Relaxed structures from a DFT study of these cases:
- an O vacancy with added H near the interface of amorphous La2O3 on amorphous HfO2
- an O vacancy near the interface of amorphous La2O3 on amorphous HfO2

They can include metastable forms and reference structures, such as a clean host or a free molecule. Learned potentials proposed many of the starting structures, and made any amorphous part.

A periodic cell (HHf40La36O134, charge +1), relaxed in r2SCAN:
211
Lattice="11 0 0 0 11 0 0 0 24.8596" pbc="T T T"
La 1.942 9.238 0.08
O 8.228 2.19 0.373
O 4.333 6.223 0.367
Hf 9.628 7.157 0.367
La 1.122 4.83 0.522
O 0.523 7.496 0.879
La 7.628 10.576 0.918
O 0.686 10.893 0.853
La 4.449 1.952 1.106
La 7.478 4.414 1.476
O 8.822 8.559 1.462
O 0.275 2.983 1.552
O 9.502 5.583 1.641
O 5.866 8.593 1.636
O 2.861 8.672 2.049
O 6.029 0.564 2.276
O 4.402 3.748 2.473
La 4.1 6.043 2.902
La 0.788 0.779 2.972
O 3.267 0.904 3.045
O 1.576 5.625 3.008
O 6.449 5.813 3.111
La 4.547 9.816 3.245
La 0.898 7.896 3.343
O 9.494 0.155 3.415
O 8.115 3.484 3.53
La 7.728 7.774 3.457
La 10.534 4.195 3.632
La 7.566 1.224 4.032
O 9.819 7.792 4.423
O 1.012 2.582 4.529
La 3.511 2.777 4.53
O 1.177 9.996 4.473
O 6.627 9.47 4.574
O 3.925 8.037 4.872
O 4.225 4.968 5.089
O 5.785 2.267 5.319
La 6.599 4.523 5.266
La 9.918 10.067 5.673
O 7.358 6.657 5.841
O 10.05 4.356 5.86
O 8.539 0.907 6.198
La 2.673 10.483 6.27
La 2.735 6.415 6.51
O 0.747 7.595 6.459
La 5.719 8.241 6.537
La 9.649 6.537 6.62
O 2.86 1.889 6.726
La 0.512 2.631 6.891
O 5.079 10.44 7.128
O 0.605 10.835 7.186
La 6.612 1.195 7.429
O 9.18 8.817 7.635
O 1.712 4.528 7.664
O 3.138 8.608 7.795
O 6.499 3.467 8.015
O 4.43 5.754 7.982
La 3.943 3.432 8.293
La 0.671 8.796 8.526
O 9.631 6.031 8.944
O 5.968 8.101 9.094
O 0.492 2.355 9.303
La 4.411 9.925 9.399
O 7.431 0.194 9.528
O 4.491 1.333 9.55
La 7.701 4.828 9.557
La 8.107 8.894 9.682
La 0.579 4.907 9.917
La 4.02 6.567 10.041
O 1.736 7.05 9.986
O 2.133 10.271 9.962
La 9.704 0.987 10.173
O 2.878 3.984 10.39
O 10.288 9.608 10.377
O 9.097 3.352 10.534
La 2.135 1.404 10.674
O 5.859 4.12 11.11
La 6.138 1.79 11.282
O 3.938 8.557 11.57
O 7.854 5.908 11.765
La 1.323 8.833 11.756
O 8.356 1.171 12.13
O 0.095 1.349 12.202
O 3.856 1.612 12.341
O 7.651 9.527 12.312
O 0.915 4.643 12.419
O 4.386 5.868 12.384
O 10.792 7.098 12.351
La 3.118 3.871 12.794
Hf 6.345 5.136 12.829
La 9.594 3.249 12.865
La 8.666 7.655 13.096
O 2.031 10.705 13.206
O 7.169 3.292 13.329
Hf 4.226 7.688 13.343
O 6.02 0.749 13.593
O 2.219 7.485 13.586
Hf 8.034 10.959 13.614
O 6.224 7.181 13.676
Hf 0.731 6.162 13.813
Hf 3.865 0.351 13.978
Hf 0.404 0.576 14.11
O 9.864 9.879 14.119
O 4.41 9.427 14.425
O 9.578 1.518 14.538
O 5.217 4.365 14.494
O 1.334 2.273 14.616
O 10.578 4.559 14.725
O 7.891 5.825 14.841
Hf 6.266 2.439 14.941
O 2.373 5.023 14.882
O 4.166 1.99 15.037
O 10.305 7.237 15.028
O 7.639 8.957 15.433
O 4.444 7.043 15.483
O 7.483 0.766 15.664
Hf 6.55 7.107 15.749
O 2.702 10.869 15.896
O 8.055 3.314 16.044
Hf 1.106 3.702 15.962
Hf 4.104 4.885 16.117
Hf 9.708 8.928 16.057
O 10.969 0.018 16.19
Hf 9.387 5.452 16.152
Hf 3.936 9.071 16.406
O 5.107 0.013 16.474
Hf 9.278 1.435 16.65
O 5.439 2.988 16.862
O 2.89 3.419 16.869
O 0.389 5.657 16.898
Hf 6.819 10.247 17.018
Hf 3.738 1.512 17.125
O 8.681 7.2 17.056
O 2.193 8.35 17.141
O 10.685 2.887 17.176
O 5.917 5.552 17.198
O 5.747 8.435 17.22
O 8.815 10.442 17.441
Hf 1.432 10.326 17.539
O 3.335 6.038 17.637
O 10.831 8.931 17.737
Hf 7.1 3.664 17.82
O 8.75 4.88 18.046
O 1.848 1.35 18.057
O 7.914 1.834 18.209
O 3.471 10.238 18.248
Hf 1.416 6.612 18.296
O 1.419 4.515 19.014
Hf 4.819 6.228 18.973
O 6.234 10.306 18.971
O 4.585 1.636 19.098
O 10.123 1.045 19.163
Hf 0.582 2.636 19.169
Hf 8.886 6.512 19.198
O 8.484 8.497 19.253
Hf 9.851 10.004 19.33
O 6.836 6.521 19.584
O 0.927 10.274 19.563
O 10.852 6.97 19.658
O 6.99 3.419 19.84
O 4.42 4.512 19.825
Hf 4.438 10.734 19.916
O 2.716 6.644 20.08
O 4.775 7.924 20.097
Hf 6.673 8.619 20.123
Hf 8.45 1.856 20.329
O 9.949 3.308 20.318
Hf 5.14 2.732 20.73
O 1.772 2.641 20.845
Hf 2.429 4.692 20.831
O 8.454 10.769 20.777
H 6.795 4.239 21.059
O 3.133 9.633 21.144
O 9.048 5.885 21.31
O 10.323 9.145 21.286
O 5.722 9.951 21.399
O 0.634 5.226 21.494
Hf 1.21 9.968 21.484
O 4.08 1.041 21.604
O 6.661 1.706 21.623
Hf 3.61 7.675 21.848
O 7.504 7.971 21.807
O 6.365 4.361 21.98
Hf 10.816 7.038 21.952
O 3.806 3.516 22.1
Hf 10.123 4.07 22.297
O 9.078 2.224 22.398
O 1.525 8.147 22.446
Hf 8.536 9.596 22.524
O 2.968 5.88 22.564
Hf 7.418 6.067 22.638
O 1.095 0.476 22.686
O 5.384 6.667 22.785
Hf 2.448 2.074 22.858
Hf 4.994 10.749 23.105
O 9.572 8.021 23.347
O 0.652 3.146 23.362
Hf 7.295 2.575 23.471
O 8.436 4.433 23.495
O 4.098 8.86 23.644
Hf 4.38 4.861 23.711
O 10.652 5.794 23.677
O 6.673 9.453 23.859
O 9.087 10.753 23.945
O 3.371 0.647 24.099
O 6.066 1.014 24.188
O 3.027 3.506 24.488
O 5.891 3.754 24.503
La 10.465 1.492 24.591
O 7.378 6.669 24.594
Hf 5.643 7.808 24.702

A periodic cell (HHf40La36O134, charge +1), relaxed in r2SCAN:
211
Lattice="11 0 0 0 11 0 0 0 24.8596" pbc="T T T"
La 1.971 9.171 0.117
O 8.28 2.182 0.346
La 1.247 4.716 0.342
O 4.434 6.164 0.312
Hf 9.681 7.125 0.383
O 0.601 7.356 0.893
La 7.628 10.561 0.933
O 0.714 10.844 0.881
La 4.367 1.963 1.108
O 0.325 3.041 1.505
La 7.578 4.362 1.484
O 8.883 8.536 1.474
O 5.911 8.58 1.62
O 9.5 5.637 1.747
O 2.899 8.569 2.074
O 6.007 0.614 2.238
O 3.725 3.817 2.369
La 4.046 6.033 2.878
La 0.745 0.8 2.985
O 3.242 0.859 3.125
O 6.379 5.722 3.064
La 4.556 9.807 3.246
O 9.472 0.153 3.408
La 7.693 7.72 3.443
La 0.798 7.971 3.362
O 8.146 3.459 3.546
La 10.582 4.286 3.691
O 1.577 5.871 3.785
La 7.542 1.222 4.032
La 3.43 2.799 4.535
O 9.735 7.845 4.49
O 6.612 9.451 4.524
O 1.106 10.035 4.503
O 0.942 2.589 4.556
O 3.892 8.16 4.962
O 4.275 4.94 5.06
O 5.736 2.245 5.274
La 6.603 4.504 5.308
La 9.867 10.085 5.696
O 7.315 6.674 5.828
O 9.966 4.38 5.879
O 8.481 0.929 6.22
La 2.594 6.418 6.321
La 2.656 10.533 6.255
O 0.664 7.671 6.532
La 5.659 8.238 6.553
La 9.589 6.571 6.652
O 2.787 1.954 6.772
La 0.42 2.656 6.922
O 5.085 10.482 7.128
O 0.556 10.918 7.208
La 6.561 1.243 7.435
O 1.637 4.582 7.642
O 9.126 8.831 7.662
O 6.438 3.598 7.845
O 3.068 8.77 7.828
O 4.323 5.886 7.876
La 3.91 3.535 8.214
La 0.66 8.892 8.53
O 9.534 5.957 8.993
O 5.897 8.104 9.12
O 0.292 2.495 9.362
La 4.382 10.027 9.403
O 4.513 1.437 9.497
La 7.597 4.781 9.532
O 7.333 0.154 9.576
La 8.044 8.887 9.686
La 0.62 5.035 9.887
La 4.012 6.659 9.969
O 1.728 7.13 9.974
O 2.09 10.389 10.001
La 9.639 0.937 10.214
O 2.845 4.026 10.313
O 10.231 9.588 10.424
O 8.473 2.986 10.526
La 2.078 1.536 10.594
O 5.765 4.169 11.097
La 6.201 1.808 11.261
O 3.923 8.622 11.563
La 1.323 8.87 11.751
O 8.014 5.615 11.923
O 0.038 1.439 12.178
O 8.373 1.003 12.311
O 3.767 1.617 12.311
O 4.37 5.922 12.349
O 10.822 7.09 12.321
O 7.513 9.314 12.261
O 0.949 4.66 12.382
La 3.145 3.898 12.724
Hf 6.295 5.103 12.831
La 9.446 3.27 12.855
La 8.705 7.525 13.079
O 7.077 3.211 13.305
Hf 4.242 7.729 13.319
O 1.929 10.655 13.26
O 5.924 0.687 13.578
O 6.242 7.128 13.649
O 2.248 7.497 13.57
Hf 7.805 10.703 13.601
Hf 0.781 6.159 13.78
Hf 3.736 0.385 13.958
Hf 0.29 0.616 14.042
O 9.772 9.968 14.095
O 4.397 9.477 14.42
O 1.529 2.173 14.531
O 5.212 4.367 14.491
O 9.802 1.838 14.712
O 10.59 4.597 14.679
O 2.378 4.992 14.842
Hf 6.246 2.34 14.94
O 7.93 5.837 14.908
O 10.35 7.301 15.001
O 4.189 1.971 15.059
O 7.637 8.956 15.394
O 4.458 7.077 15.466
O 7.559 0.725 15.611
Hf 6.543 7.101 15.731
Hf 1.098 3.591 15.81
O 2.766 10.875 15.95
O 7.999 3.247 16.018
Hf 9.747 9.003 16.039
Hf 4.079 4.864 16.105
Hf 9.504 5.571 16.159
O 10.992 10.969 16.151
Hf 3.972 9.111 16.41
O 5.183 0.062 16.538
Hf 9.299 1.471 16.689
O 2.843 3.412 16.84
O 5.406 3.028 16.859
O 0.464 5.697 16.864
Hf 6.853 10.228 17.049
O 8.773 7.284 17.077
Hf 3.768 1.527 17.161
O 10.722 2.931 17.169
O 5.931 5.576 17.192
O 2.256 8.378 17.18
O 5.778 8.434 17.226
O 8.835 10.454 17.448
Hf 1.466 10.342 17.548
O 3.357 6.036 17.624
Hf 7.109 3.715 17.71
O 10.868 8.95 17.735
O 8.764 4.934 17.988
O 1.869 1.356 18.058
O 7.878 1.913 18.282
Hf 1.455 6.616 18.292
O 3.518 10.294 18.293
O 1.446 4.548 19.021
Hf 4.827 6.267 18.96
O 6.295 10.3 19.005
O 10.151 1.049 19.058
O 4.649 1.7 19.137
Hf 0.629 2.668 19.133
Hf 8.934 6.553 19.178
O 8.492 8.517 19.272
Hf 9.896 10.003 19.33
O 0.964 10.285 19.579
O 6.872 6.466 19.662
O 10.877 6.968 19.651
O 7.053 3.667 19.842
O 4.467 4.563 19.831
Hf 4.516 10.796 19.942
O 2.758 6.656 20.085
O 4.808 7.947 20.101
H 7.078 4.588 20.152
Hf 6.699 8.612 20.185
Hf 8.543 1.833 20.349
O 9.994 3.301 20.306
O 1.769 2.629 20.825
Hf 5.209 2.836 20.792
Hf 2.443 4.701 20.836
O 8.576 10.798 20.812
O 3.214 9.679 21.215
O 9.071 5.858 21.291
O 10.369 9.111 21.268
O 5.807 9.982 21.424
O 6.771 1.772 21.506
O 0.66 5.231 21.51
Hf 1.263 9.946 21.489
O 4.17 1.083 21.653
O 7.59 7.952 21.834
Hf 3.639 7.647 21.872
O 3.753 3.518 22.039
Hf 10.831 7.038 21.961
Hf 10.138 4.057 22.286
O 6.156 4.274 22.274
O 9.123 2.206 22.411
O 1.564 8.117 22.436
O 3.009 5.852 22.598
Hf 7.392 5.979 22.569
Hf 8.601 9.578 22.556
O 1.094 0.461 22.672
O 5.408 6.699 22.718
Hf 2.491 2.027 22.821
Hf 4.995 10.69 23.133
O 0.678 3.143 23.358
O 8.425 4.402 23.445
O 9.718 8.09 23.402
Hf 7.282 2.578 23.47
Hf 4.539 4.786 23.627
O 10.629 5.756 23.673
O 4.12 8.808 23.68
O 6.703 9.435 23.868
O 9.096 10.749 23.982
O 3.368 0.586 24.118
O 6.08 1.004 24.12
O 3.095 3.402 24.373
O 7.438 6.635 24.509
La 10.495 1.46 24.583
O 5.878 3.638 24.745
Hf 5.694 7.757 24.698

A periodic cell (HHf40La36O134, net moment 1 μB), relaxed in r2SCAN:
211
Lattice="11 0 0 0 11 0 0 0 24.8596" pbc="T T T"
La 1.984 9.144 0.093
La 1.217 4.695 0.308
O 4.434 6.148 0.307
O 8.279 2.15 0.365
Hf 9.671 7.109 0.354
O 0.595 7.342 0.865
La 7.618 10.549 0.921
O 0.72 10.809 0.872
La 4.362 1.929 1.1
O 0.321 3.014 1.495
La 7.582 4.349 1.472
O 8.877 8.514 1.459
O 5.914 8.569 1.606
O 9.508 5.616 1.724
O 2.904 8.538 2.066
O 6.008 0.595 2.263
O 3.727 3.793 2.363
La 4.037 6.001 2.853
La 0.752 0.784 2.967
O 3.245 0.83 3.122
O 6.379 5.707 3.057
La 4.559 9.784 3.244
La 0.794 7.959 3.334
O 9.482 0.141 3.398
La 7.694 7.705 3.428
O 8.156 3.462 3.545
La 10.598 4.268 3.682
O 1.577 5.862 3.769
La 7.562 1.221 4.017
O 0.965 2.573 4.54
La 3.452 2.768 4.534
O 9.735 7.835 4.471
O 6.613 9.42 4.525
O 1.104 10.016 4.482
O 4.278 4.934 5.044
O 3.876 8.19 4.998
O 5.758 2.249 5.266
La 6.601 4.5 5.296
La 9.872 10.067 5.695
O 7.323 6.654 5.822
O 10.004 4.366 5.873
O 8.484 0.914 6.203
La 2.651 10.46 6.248
La 2.605 6.394 6.325
O 0.679 7.673 6.509
La 9.608 6.561 6.628
La 5.679 8.224 6.562
O 2.821 1.923 6.745
La 0.475 2.62 6.91
O 5.066 10.457 7.132
O 0.564 10.87 7.197
La 6.56 1.225 7.422
O 1.661 4.553 7.643
O 9.101 8.828 7.658
O 6.459 3.544 7.923
O 4.331 5.848 7.885
O 3.064 8.704 7.855
La 3.902 3.504 8.256
La 0.648 8.836 8.55
O 9.602 6.026 8.95
O 5.911 8.123 9.11
O 0.465 2.398 9.327
La 4.361 9.982 9.399
O 7.402 0.236 9.537
O 4.477 1.391 9.543
La 7.68 4.829 9.553
La 8.053 8.924 9.699
La 0.568 4.953 9.913
La 3.973 6.629 9.977
O 1.695 7.094 10.014
O 2.083 10.338 10.014
La 9.694 0.986 10.184
O 2.876 4.062 10.36
O 10.235 9.612 10.41
O 9.022 3.326 10.535
La 2.125 1.466 10.69
O 5.86 4.123 11.115
La 6.141 1.802 11.295
O 3.912 8.595 11.568
O 7.845 5.936 11.746
La 1.304 8.863 11.78
O 8.358 1.169 12.148
O 0.088 1.36 12.206
O 4.402 5.906 12.349
O 7.625 9.539 12.33
O 3.851 1.653 12.357
O 0.917 4.644 12.414
O 10.79 7.094 12.35
La 3.139 3.927 12.775
Hf 6.35 5.162 12.825
La 9.591 3.248 12.866
La 8.67 7.67 13.09
O 2.031 10.724 13.225
O 7.175 3.313 13.336
Hf 4.227 7.713 13.331
O 6.02 0.773 13.603
O 2.221 7.486 13.583
Hf 8.027 10.964 13.634
O 6.225 7.2 13.672
Hf 0.729 6.165 13.816
Hf 3.863 0.382 13.994
Hf 0.403 0.59 14.123
O 9.87 9.887 14.116
O 4.414 9.451 14.419
O 5.214 4.39 14.489
O 9.582 1.534 14.552
O 1.346 2.28 14.619
O 10.58 4.557 14.719
O 7.893 5.832 14.818
O 2.379 5.032 14.881
Hf 6.277 2.464 14.956
O 10.307 7.241 15.016
O 4.186 2.004 15.066
O 7.653 8.97 15.427
O 4.451 7.067 15.48
O 7.489 0.784 15.671
Hf 6.557 7.12 15.747
O 2.719 10.879 15.904
Hf 1.123 3.708 15.962
O 8.056 3.347 16.064
Hf 4.118 4.897 16.132
Hf 9.365 5.414 16.148
Hf 9.716 8.921 16.054
O 10.985 0.02 16.189
Hf 3.955 9.098 16.406
O 5.123 0.027 16.488
Hf 9.284 1.441 16.669
O 5.446 3.017 16.874
O 2.902 3.43 16.874
O 0.381 5.668 16.883
O 8.674 7.179 17.039
Hf 6.834 10.261 17.036
Hf 3.767 1.525 17.171
O 10.68 2.906 17.159
O 5.923 5.579 17.201
O 2.22 8.373 17.153
O 5.765 8.457 17.21
O 8.835 10.435 17.427
Hf 1.446 10.339 17.541
O 3.326 6.055 17.634
O 10.85 8.912 17.73
Hf 7.093 3.666 17.875
O 1.85 1.366 18.046
O 8.752 4.874 18.061
O 7.902 1.822 18.203
Hf 1.407 6.623 18.274
O 3.485 10.293 18.261
O 1.411 4.512 18.996
Hf 4.812 6.272 18.982
O 6.273 10.328 18.986
O 10.124 1.034 19.11
O 4.626 1.652 19.134
Hf 0.576 2.628 19.154
Hf 8.879 6.512 19.194
O 8.478 8.499 19.214
Hf 9.859 9.997 19.326
O 6.827 6.526 19.618
O 0.943 10.27 19.565
O 4.421 4.46 19.703
O 10.845 6.945 19.65
O 7.034 3.417 19.876
Hf 4.476 10.747 19.938
O 4.751 8.057 19.983
O 2.704 6.649 20.075
Hf 6.691 8.625 20.141
Hf 8.443 1.845 20.345
O 9.945 3.283 20.309
O 1.729 2.608 20.826
Hf 5.256 2.809 20.775
Hf 2.427 4.674 20.805
O 8.491 10.741 20.785
H 4.826 5.898 21.044
O 3.17 9.648 21.204
O 9.06 5.836 21.287
O 10.341 9.098 21.251
O 5.768 9.946 21.419
O 0.649 5.197 21.5
Hf 1.23 9.926 21.479
O 4.132 1.047 21.645
O 6.715 1.669 21.636
Hf 3.63 7.62 21.817
O 7.573 7.922 21.794
Hf 10.819 7.012 21.937
O 3.741 3.51 22.001
Hf 10.113 4.023 22.27
O 6.121 4.249 22.299
O 9.096 2.179 22.411
O 1.546 8.094 22.42
Hf 7.377 5.931 22.529
Hf 8.563 9.552 22.537
O 2.988 5.839 22.607
O 1.085 0.441 22.667
O 5.407 6.7 22.732
Hf 2.491 2.006 22.794
Hf 4.993 10.689 23.125
O 0.657 3.12 23.352
O 8.404 4.373 23.439
O 9.703 8.066 23.378
Hf 7.262 2.544 23.493
Hf 4.513 4.755 23.627
O 10.611 5.731 23.659
O 4.124 8.802 23.663
O 6.71 9.414 23.849
O 9.085 10.723 23.966
O 3.357 0.568 24.112
O 6.058 0.965 24.197
O 3.085 3.377 24.356
O 7.434 6.612 24.479
La 10.491 1.422 24.562
Hf 5.696 7.744 24.68
O 5.86 3.612 24.765

A periodic cell (HHf40La36O134, net moment 1 μB), relaxed in r2SCAN:
211
Lattice="11 0 0 0 11 0 0 0 24.8596" pbc="T T T"
La 1.967 9.169 0.112
La 1.238 4.723 0.319
O 4.423 6.162 0.316
O 8.267 2.183 0.358
Hf 9.68 7.132 0.381
O 0.598 7.36 0.905
La 7.612 10.564 0.909
O 0.708 10.84 0.876
La 4.374 1.959 1.093
O 0.323 3.047 1.507
La 7.578 4.366 1.472
O 8.87 8.546 1.464
O 5.904 8.566 1.63
O 9.488 5.647 1.755
O 2.899 8.575 2.078
O 6.009 0.609 2.247
O 3.766 3.81 2.376
La 4.053 6.024 2.868
La 0.763 0.802 2.972
O 3.251 0.857 3.112
O 6.388 5.719 3.07
La 4.561 9.807 3.247
O 9.498 0.163 3.418
La 7.7 7.721 3.427
La 0.824 7.968 3.376
O 8.155 3.465 3.54
La 10.595 4.283 3.677
O 1.595 5.859 3.781
La 7.566 1.227 4.012
O 0.969 2.593 4.541
La 3.456 2.788 4.53
O 9.741 7.854 4.473
O 6.619 9.441 4.532
O 1.12 10.043 4.496
O 3.884 8.177 4.979
O 4.293 4.945 5.059
O 5.761 2.252 5.262
La 6.617 4.503 5.293
La 9.877 10.085 5.693
O 7.329 6.661 5.827
O 9.988 4.373 5.87
O 8.491 0.93 6.205
La 2.615 6.398 6.332
La 2.656 10.483 6.26
O 0.69 7.681 6.488
La 9.613 6.571 6.624
La 5.678 8.226 6.553
O 2.821 1.928 6.746
La 0.467 2.634 6.901
O 5.068 10.454 7.13
O 0.566 10.88 7.21
La 6.559 1.224 7.411
O 1.656 4.561 7.638
O 9.116 8.834 7.651
O 3.073 8.698 7.846
O 6.459 3.54 7.923
O 4.336 5.842 7.895
La 3.909 3.505 8.247
La 0.653 8.836 8.538
O 9.601 6.026 8.947
O 5.917 8.111 9.109
O 0.455 2.41 9.313
La 4.369 9.968 9.399
O 7.396 0.231 9.523
O 4.479 1.384 9.528
La 7.675 4.829 9.542
La 8.055 8.927 9.685
La 0.573 4.955 9.904
La 3.983 6.616 9.985
O 1.702 7.088 10.004
O 2.09 10.327 10.003
La 9.695 0.985 10.161
O 2.874 4.051 10.351
O 10.24 9.602 10.404
O 8.989 3.3 10.526
La 2.128 1.465 10.654
O 5.845 4.13 11.096
La 6.144 1.8 11.27
O 3.914 8.584 11.57
O 7.865 5.889 11.758
La 1.3 8.846 11.765
O 8.355 1.143 12.129
O 0.091 1.376 12.171
O 3.844 1.638 12.339
O 10.792 7.068 12.333
O 7.599 9.51 12.293
O 0.921 4.627 12.404
O 4.393 5.893 12.358
La 3.137 3.902 12.77
Hf 6.34 5.147 12.818
La 9.569 3.248 12.851
La 8.672 7.652 13.064
O 2.026 10.705 13.204
O 7.153 3.283 13.302
Hf 4.225 7.705 13.337
O 6.01 0.743 13.584
O 2.218 7.476 13.577
Hf 8.014 10.924 13.599
O 6.23 7.191 13.658
Hf 0.74 6.142 13.796
Hf 3.847 0.358 13.978
O 9.856 9.866 14.033
Hf 0.401 0.583 14.073
O 4.412 9.44 14.428
O 9.576 1.517 14.514
O 5.217 4.365 14.481
O 1.325 2.267 14.626
O 10.591 4.55 14.721
O 7.893 5.82 14.813
Hf 6.25 2.417 14.913
O 2.379 5.013 14.875
O 4.18 1.988 15.043
O 10.31 7.236 14.999
O 7.65 8.983 15.404
O 4.459 7.039 15.474
O 7.49 0.764 15.671
Hf 6.562 7.122 15.734
O 2.741 10.905 15.894
O 8.088 3.294 15.992
Hf 1.118 3.693 15.983
Hf 9.737 8.946 16.021
Hf 4.112 4.904 16.112
Hf 9.414 5.504 16.119
O 10.962 10.939 16.087
Hf 3.947 9.133 16.429
O 5.156 0.027 16.498
Hf 9.309 1.402 16.59
O 5.481 2.976 16.85
O 2.916 3.417 16.863
O 0.405 5.662 16.89
O 8.65 7.224 17.013
Hf 6.854 10.234 17.04
Hf 3.762 1.504 17.16
O 10.702 2.818 17.182
O 5.939 5.562 17.197
O 2.257 8.348 17.174
O 5.762 8.438 17.22
O 8.866 10.469 17.44
O 3.338 6.031 17.641
Hf 1.413 10.329 17.557
Hf 7.17 3.642 17.724
O 10.871 8.775 17.664
O 8.765 4.914 17.999
O 1.857 1.361 18.076
O 8.026 1.897 18.292
Hf 1.417 6.674 18.279
O 3.519 10.318 18.27
O 1.424 4.529 19.014
Hf 4.833 6.279 18.954
O 6.267 10.326 18.983
O 4.646 1.703 19.137
Hf 0.596 2.632 19.196
Hf 8.914 6.545 19.173
O 8.488 8.502 19.21
Hf 9.983 9.957 19.288
O 10.266 1.015 19.501
O 1.082 10.058 19.567
O 6.875 6.462 19.685
O 10.858 6.968 19.669
O 7.021 3.647 19.835
O 4.459 4.586 19.845
Hf 4.49 10.796 19.945
H 7.048 4.578 20.121
O 2.732 6.685 20.079
O 4.825 7.963 20.096
Hf 6.728 8.659 20.172
O 9.941 3.369 20.32
Hf 8.568 1.789 20.412
O 1.758 2.638 20.848
Hf 5.197 2.84 20.797
Hf 2.431 4.716 20.811
O 8.469 10.704 20.795
O 9.065 5.879 21.304
O 10.359 9.112 21.284
O 3.226 9.697 21.273
O 5.786 9.998 21.417
O 6.751 1.778 21.544
O 0.66 5.239 21.527
Hf 1.247 9.94 21.501
O 4.152 1.098 21.653
O 7.575 7.963 21.835
Hf 3.637 7.66 21.86
O 3.737 3.532 22.035
Hf 10.823 7.047 21.958
Hf 10.125 4.066 22.281
O 6.141 4.283 22.271
O 9.129 2.192 22.434
O 1.563 8.12 22.448
Hf 8.602 9.578 22.537
O 3.008 5.864 22.593
Hf 7.38 5.987 22.558
O 1.084 0.484 22.67
O 5.4 6.708 22.724
Hf 2.479 2.033 22.822
Hf 4.975 10.684 23.126
O 0.666 3.153 23.367
O 8.408 4.399 23.434
O 9.719 8.089 23.409
Hf 7.263 2.579 23.476
Hf 4.526 4.795 23.612
O 10.616 5.756 23.687
O 4.111 8.805 23.695
O 6.677 9.437 23.872
O 9.077 10.761 23.971
O 3.356 0.585 24.124
O 6.059 1.001 24.133
O 3.09 3.408 24.377
O 7.432 6.634 24.506
La 10.487 1.458 24.573
O 5.871 3.642 24.74
Hf 5.686 7.756 24.697
